First-principles data

formula  space group  case  method  remark  result
tetragonal Cl4K2Zn  I4/mmm  at the lattice parameters of Rb2ZnCl4  DD-r2SCANH  -  computed minimum direct band gap 7.147 eV
tetragonal LaSn2Zn  P4/nmm  -  HSE06  -  E_form -0.57 eV atom⁻¹
monoclinic Ge6S5Se  C2/m  -  HLE17  -  computed minimum direct band gap 0.616 eV
monoclinic Mg3STe2  Cc  (001) in-plane biaxial strain of +1.5%  PBEsol  -  strain energy 2.949 meV atom⁻¹; average in-plane stress (σxx + σyy)/2 (tensile > 0) 1.067 GPa
rhombohedral Hg2S3Se2Zn3  R3m  -  HISS+SOC  -  computed minimum direct band gap 1.220 eV; hole effective mass mh* harmonically averaged over directions 0.300 m0
Sc2YGaN4  R3m  -  HSE06  -  computed minimum direct band gap 2.535 eV
tetragonal Ag3I4Li  I-42m  +3% biaxial strain in (001), no Poisson relaxation  PBEsol  -  static k value 6.8
trigonal C4Ge7Sn  P3m1  -  r2SCAN  -  min. optical phonon freq. at Γ (imag. as negative) 45.31 cm^-1
orthorhombic SSe2TeZn4  Pmm2  -  MACE-MPA-0 (machine-learned potential)  -  volume per atom 24.3 A^3/atom
rhombohedral Cl3InK  R3  (0001) in-plane biaxial strain of +1%  AK13  -  computed band gap 2.92 eV
trigonal HgMgS2  P3m1  uniaxial [1-100] strain of +2.25%  PET-OMAD-S (machine-learned potential)  without LO-TO splitting  ω_max(Γ) 344 cm^-1
monoclinic AlCl8Cu2Sc  C2  -  PBEsol  doubtful: it relaxed to a cell whose proportions differ from the given one's by over 8%  hole effective mass mh* harmonically averaged over directions 5.535 m0; Hill-averaged shear modulus GH 5.46 GPa; Hill-averaged Young's modulus 13.11 GPa; largest normal-mode wavenumber at the simulation cell's Brillouin-zone center 477.6 cm^-1; formation energy referenced to the I-4 phases of CuScCl4 and CuAlCl4 0.419 meV atom⁻¹; Hill-averaged Poisson ratio 0.200